{"compound": "Na2S", "space_group": "P63/mmc", "observed": "Na2S (C1, Fm-3m): density 1.856 g/cm³", "method": "PBEsol", "crystal density [g/cm3]": 2.163, "⟨d_NN⟩ [Å]": 2.823, "a [Å]": 4.630, "unit-cell parameter c [Å]": 6.455, "closest interatomic contact involving sodium [Å]": 2.673}
{"compound": "In4Se3S", "space_group": "P3m1, no. 156", "method": "HSE06@PBE", "theoretical bandgap [eV]": 1.00}
{"compound": "GeSb2Se4", "system": "2D sheet", "method": "HSE06@PBE", "remark": "doubtful: the step to a band edge, which was taken from another method's bands, may not hold here", "theoretical bandgap [eV]": 0.44}
{"compound": "Mn5FeSn2", "space_group": "Amm2", "method": "r²SCAN", "theoretical bandgap [eV]": 0.00}
{"compound": "AlB3N4", "space_group": "Imm2, no. 44", "system": "at a pressure of 1.5 GPa", "method": "r2SCAN+D3(BJ)", "remark": "doubtful", "reciprocal of the direction-averaged inverse hole effective mass [m₀]": 1.131}
{"compound": "WNbO4", "space_group": "P-6m2, no. 187", "system": "-1% (0001) biaxial strain", "method": "PBE+D3(BJ)", "a [Å]": 2.863, "unit-cell parameter c [Å]": 9.899, "crystal density [g/cm3]": 8.051, "⟨d_NN⟩ [Å]": 2.050, "smallest first-neighbour distance of tungsten [Å]": 2.053, "maximum first-shell bond length around tungsten [Å]": 2.053}
{"compound": "AgCu", "space_group": "P3m1, no. 156", "method": "PBEsol", "mean density of states in a window of roughly ±0.2 eV centred on E_F [states/eV per atom]": 0.287, "mean Fermi speed [10⁵ m/s]": 11.21}
{"compound": "CsCu2Cl3", "space_group": "Cmcm, no. 63", "method": "WC", "remark": "doubtful: it relaxed to a cell whose proportions differ from the given one's by over 8%", "formation enthalpy [eV/atom]": -1.06}
{"compound": "NaNbO3", "space_group": "R3c", "observed": "NaNbO3 (Pbcm): static permittivity 600 (single crystal)", "method": "PBE", "static ε_r": 39.8}
{"compound": "GeBiInS4", "space_group": "I-4m2, no. 119", "system": "at a pressure of 2 GPa", "method": "r²SCAN", "theoretical bandgap [eV]": 0.00}
{"compound": "GaTe", "system": "sheet, +0.75% biaxial strain in its plane", "method": "PBE+D3(BJ)", "theoretical bandgap [eV]": 1.47}
{"compound": "Co2C", "space_group": "Pnnm, no. 58", "system": "shear strain of +3% between the [001] and [010] directions", "method": "r²SCAN", "mean density of states in a window of roughly ±0.2 eV centred on E_F [states/eV per atom]": 0.896, "strain-induced change in total energy [meV per atom]": 2.714, "shear stress σ_s [GPa]": 3.241}